Calculated properties

We ran vdW-DF-C09 on YBiO4 (space group C2/c) and found that its hole mass (harmonic mean over directions) is 3.334 m_e.

When CaAuAl (100) (space group P4/nmm) (6.4 Å film) is calculated with MS-B86bl (remark: doubtful: it includes the strain energy of another functional's geometry), the surface energy is 0.98 J/m².

When MoRhCo2 (11-20) (space group P3m1) (8.0 Å film) is calculated with r2SCAN meta-GGA, the surface energy is 2.33 J/m².

We ran r2SCAN meta-GGA on In substituting for Sn (next to 6 S) in Sn3PtS7Se (space group Cm) (1 in 6) (remark: doubtful) and found that its net spin moment of the cell is 0.906 μB and its largest spin moment on one atom is 0.200 μB.

When GeTe2 (space group C2/c) is calculated with HSE06 hybrid DFT, the theoretical smallest direct gap is 0.829 eV.

When InBP2 (space group R3m) is calculated with PET-MAD-S 1.6 (machine-learned potential), the lowest optical phonon at the zone centre (negative if imaginary) is 42.04 cm⁻¹.

We ran r2SCAN+SOC on Zr substituting for Hf in ScHfPd4Ga2 (space group P-6m2) (1 in 4) and found that its density of states within about 0.4 eV of the Fermi level is 0.517 states/eV per atom.

When Bi substituting for Cd (site 1 of 2) in CdZnS2 (space group Cm) (1 in 8) is calculated with r2SCAN meta-GGA, the lattice constant a is 13.26 Å, the lattice constant b is 3.925 Å, the lattice constant c is 7.054 Å, the mean distance from the doped site to its 4 nearest neighbours is 2.797 Å and the change in volume per atom is 1.647 %.

We ran HSE06 hybrid DFT on TiRh (010) (space group Cmcm) (9.3 Å film) and found that its density of states within about 0.2 eV of the Fermi level is 0.409 states/eV per atom.

When Sc2MnNi3 (space group P63/mmc) is calculated with r2SCAN meta-GGA (remark: doubtful), the volume is 14.3 Å³ per atom.

We ran MACE-MPA-0 (machine-learned potential) on Ta4TiC5 (010) (space group Immm) (4.4 Å film) and found that its surface energy is 2.07 J/m².

We ran r2SCAN meta-GGA on Zr2GaB (space group R-3m) and found that its volume is 17.7 Å³ per atom.